Computed values

C2H12In2N2 (P21/c)
functional: r²SCAN+D4+SOC
formation energy: 0.0 eV per atom

Ga3Al5P7As (R3m), +0.75% biaxial strain in the (0001) plane
functional: HSE
strain perpendicular to the (0001) plane: -0.321 %